Calculated properties

| crystal | space group | case | method | result |
|---|---|---|---|---|
| Pd3NiCu2 | P4/mmm | (110) surface, 6.2 Å film | rev-vdW-DF2+SOC | density of states within about 0.2 eV of the Fermi level 0.986 states/eV per atom; largest spin moment on one atom 0.953 μB; largest orbital moment on one atom, in size 0.158 μB |
| Au₃Mn | I4/mmm, no. 139 | (100) facet, 4.0 Å thin film | DFT-r2SCAN | density of states within about 0.2 eV of the Fermi level 0.346 states/eV per atom; spin polarisation near the Fermi level -1.90 %; largest spin moment on one atom 4.520 μB |
| CuCo₂Ti₂ | P4/mbm, no. 127 | - | vdW-DF-cx | density of states within about 0.2 eV of the Fermi level 0.838 states/eV per atom |
| NiMoTi₂ | P4/mmm, no. 123 | - | v2-sregTM | density of states within about 0.2 eV of the Fermi level 0.927 states/eV per atom |
| SnNi₆TeSe | I4mm, no. 107 | - | DFT (LDA) | density of states within about 0.2 eV of the Fermi level 0.684 states/eV per atom |
| BaTeSe | Imm2, no. 44 | - | DFT-r2SCAN | density of states within about 0.2 eV of the Fermi level 0.195 states/eV per atom |
| Sn₆Ru₄Sc | I-42m, no. 121 | (100) facet, 10.2 Å thin film | BEEF-vdW | density of states within about 0.2 eV of the Fermi level 0.655 states/eV per atom |
| Au₂V₃ | I4/mmm, no. 139 | - | DFT-HSE06 | density of states within about 0.2 eV of the Fermi level 0.532 states/eV per atom |